When Ir3Au (R-3m) (-1% (0001) biaxial strain) is calculated with AM05, the theoretical band gap is 0.00 eV. We ran hybrid DFT (HSE06) on 4H-SiC (pressurized to 7.5 GPa) and found that its theoretical band gap is 3.24 eV. In experiments on SiC (4H, P63mc) at ambient pressure, the band gap is 3.2 eV (298 K). We ran HSE03 on CuTe (P4_2/mnm) and found that its theoretical band gap is 0.00 eV. We ran HSE03+SOC on CaLaIrCu (P3m1) and found that its theoretical band gap is 0.00 eV.